ωB97X-D3(BJ) gives the reaction of TiFI₃ with HI to form TiI₄ and HF in the gas phase a r(Ti–F) of the reacting bond in the first reactant of 1.73 Å, a Ti-F Mayer BO (reacting bond, reactant 1) of 1.05, a q_Hirshfeld(Ti) in the first reactant of 0.33 e, a separation between the H and I atoms of the second reactant's reacting bond of 1.61 Å and a Mayer bond order (MBO) of the reactive H–I bond in the second reactant of 0.99.